1. Ni3C (space group R-3c): TM (remark: doubtful: it includes the strain energy of another functional's geometry) formation energy per atom 0.04 eV/atom [measured: Ni3C (hexagonal, R-3c): formation enthalpy 36 kJ/mol (298 K)]
2. NiAs-type IrSn (space group P63/mmc): SOGGA formation energy per atom -0.23 eV/atom
3. WC$_{2}$ (space group R$\bar{3}$m, #166): RPA@r²SCAN formation energy per atom 1.06 eV/atom
4. WBC (space group P2/c, #13), (2+2) SL: vdW-DF3-opt1 (remark: doubtful: it includes the strain energy of another functional's geometry) formation energy per atom 0.14 eV/atom